First-principles data

Chlorine at an interstitial site in Cd1 Hg2 Te3 in No. 9 was studied in r²SCAN+rVV10 (remark: with the framework broken), where its interstitial chlorine binding energy equals -0.31 eV.